Q: What does DD-RSH-CAM, with the vacuum from r2SCAN+rVV10 give for TlCdAsS3 (001) (space group Cmce)?
A: The DD-RSH-CAM ionization potential is 5.04 eV and the DD-RSH-CAM electron affinity is 2.39 eV.

Q: What does DD-RSH-CAM, with the vacuum from r2SCAN+rVV10 give for Bi2Zn5Si4F36 (0001) (space group P-3)?
A: The DD-RSH-CAM ionization potential is 14.80 eV and the DD-RSH-CAM electron affinity is 5.97 eV.

Task: estimate the DD-RSH-CAM, with the vacuum from r2SCAN+rVV10 result for Si(BO3)Cl (010) (space group Cc).
Answer: DD-RSH-CAM ionization potential 10.95 eV and DD-RSH-CAM electron affinity 0.42 eV

Q: What does DD-RSH-CAM, with the vacuum from r2SCAN+rVV10 give for AgCuAl2Te4 (001) (space group P-4m2)?
A: The DD-RSH-CAM ionization potential is 4.95 eV and the DD-RSH-CAM electron affinity is 2.94 eV.

Task: estimate the DD-RSH-CAM, with the vacuum from r2SCAN+rVV10 result for Tl2SiSe3 (111) (space group P-1).
Answer: DD-RSH-CAM ionization potential 5.24 eV and DD-RSH-CAM electron affinity 3.05 eV

Q: What does DD-RSH-CAM, with the vacuum from r2SCAN+rVV10 give for TaOI2 (100) (space group C2/m)?
A: The DD-RSH-CAM ionization potential is 5.63 eV and the DD-RSH-CAM electron affinity is 3.59 eV.

Q: What does DD-RSH-CAM, with the vacuum from r2SCAN give for Tl2GaAlO4 (10-11) (space group R3)?
A: The DD-RSH-CAM ionization potential is 6.26 eV and the DD-RSH-CAM electron affinity is 2.25 eV.

Task: estimate the DD-RSH-CAM, with the vacuum from r2SCAN+rVV10 result for CdAl2Te4 (001) (space group I-42m).
Answer: DD-RSH-CAM ionization potential 5.35 eV and DD-RSH-CAM electron affinity 2.94 eV